Computed values

At the PBE0-D3(BJ) level, gaseous Ta(NEtMe)5 shows a min. d(Ta-N) (central atom–ligand) of 1.977 Å, a d_max(Ta-N), center to ligand of 2.040 Å, an intrinsic atomic orbital (IAO) charge of the central Ta atom of 1.52 e and a central-atom Ta charge from Bader charge analysis of 2.68 e.